PET-MAD-S 1.6 (machine-learned potential) predicts that β-MoGe2 (I4/mmm) (+1.5% shear strain between [001] and [100]) (remark: without LO-TO splitting) has a top optical phonon of 252 cm⁻¹.
PET-OMAD-S (machine-learned potential) gives Al2 Ca1 Zn1 (R3̄m) (remark: without LO-TO splitting) a top optical phonon of 279 cm⁻¹.
DFT (r2SCAN) gives Cd1 Hg6 Se5 Te2 (R3m) (lattice parameters set to MgHg₆Se₅Te₂ values) (remark: without LO-TO splitting) a top optical phonon of 189 cm⁻¹.
PET-OMat-S (machine-learned potential) predicts that F6 Mn1 Ti1 (R3̄) (lattice parameters set to MnNiF₆ values) (remark: without LO-TO splitting) has a top optical phonon of 618 cm⁻¹.
DFT (r2SCAN) gives Au4 Pt1 (I4/m) (+1.5% (100) biaxial strain, out-of-plane dimension fixed) (remark: without LO-TO splitting) a top optical phonon of 126 cm⁻¹.
DFT (r2SCAN) gives C4 Si3 Ti1 (P3m1) (remark: without LO-TO splitting) a top optical phonon of 874 cm⁻¹.
MACE-MPA-0 (machine-learned potential) gives Ni3 O6 Pt1 (R3) (+1% (0001) biaxial strain) (remark: without LO-TO splitting) a top optical phonon of 553 cm⁻¹.
DFT (PBEsol) predicts that Fe1 Nb1 Pd1 Pt1 (I4̄m2) (remark: without LO-TO splitting) has a top optical phonon of 195 cm⁻¹.
PBEsol+D3 predicts that Sb2 Se1 Zn1 (R3m) (remark: without LO-TO splitting) has a top optical phonon of 233 cm⁻¹.
vdW-DF3-opt1 gives Cu1 Hf1 Sn1 (F4̄3m) (remark: without LO-TO splitting) a top optical phonon of 202 cm⁻¹.
DFT (PBEsol) predicts that KSrCO3F (P-6m2) (-1% biaxial strain in the (0001) plane) (remark: without LO-TO splitting) has a top optical phonon of 1436 cm⁻¹.
DFT (PBEsol) predicts that Y2S2Se (Immm) (+4.5% shear strain between [010] and [100]) (remark: without LO-TO splitting) has a top optical phonon of 306 cm⁻¹.